According to PBEsol, ScRuIn5 [P4/mmm] has an E_form of -0.25 eV atom⁻¹.
According to PBEsol, Au₄CaSb₂ [R3̄m] has an E_form of -0.29 eV atom⁻¹.
According to r²SCAN, a sheet of CdF2 has an E_form of -2.34 eV atom⁻¹.
At the SOGGA level, C₆GeSi₅ [P3m1] shows an E_form of 0.44 eV atom⁻¹.